Calculated properties

- tetragonal La2YMgCo (#123): DFT (r2SCAN) ρλ along the worst axis 14.1 ×10⁻¹⁶ Ω m²
- monoclinic Mg2V4O9 (#15): r2SCAN+U ρλ along the worst axis 613 ×10⁻¹⁶ Ω m², spin polarization of the current 100 %
- Sr2PdSi2 (C2/m): DFT (r2SCAN) ρλ along the worst axis 104 ×10⁻¹⁶ Ω m²
- monoclinic Ca2La3Ni2 (#12): DFT (r2SCAN) ρλ along the worst axis 54.6 ×10⁻¹⁶ Ω m²
- tetragonal Ni2RuZnC (#123): DFT (r2SCAN) ρλ along the worst axis 58.7 ×10⁻¹⁶ Ω m²
- orthorhombic La6AuGe2 (#71): DFT (r2SCAN) ρλ along the worst axis 52.0 ×10⁻¹⁶ Ω m², spin polarization of the current -10 %
- Pd8Bi4S (Pmm2): DFT (r2SCAN) ρλ along the worst axis 55.5 ×10⁻¹⁶ Ω m²
- rhombohedral Ni3Cu2Si2 (#166): DFT (r2SCAN) ρλ along the worst axis 15.7 ×10⁻¹⁶ Ω m²
- monoclinic Yb2Pd3Ga9 (#15): DFT (r2SCAN) ρλ along the worst axis 40.2 ×10⁻¹⁶ Ω m²
- GdCo4B4 (P42/nmc): DFT (r2SCAN) ρλ along the worst axis 24.4 ×10⁻¹⁶ Ω m², spin polarization of the current 52 %
- Mn4GaGe3 (R3): DFT (r2SCAN) ρλ along the worst axis 27.2 ×10⁻¹⁶ Ω m²
- tetragonal SrCo2Ga2 (#139): DFT (r2SCAN) ρλ along the worst axis 312 ×10⁻¹⁶ Ω m²